DFT results

formula; symmetry; theory; CIELAB lightness L*; CIE a*; colour coordinate b*; C*
ScNi2Sn; P63/mmc, hexagonal; r2SCAN; 73; 4; 3; 5